| Compound | Space group | Functional | r2SCANh band gap [eV] | ΔEg (smallest vertical gap minus band gap, r²SCANh) [eV] |
|---|---|---|---|---|
| orthorhombic lithium iron nitride (Li3FeN2) | #72 | r2SCANh | 2.90 | 0.11 |